Calculated properties

YInW$_2$N$_6$ (Pmc2$_1$, orthorhombic) / r2SCAN+rVV10 / net spin moment 0.00 μB/atom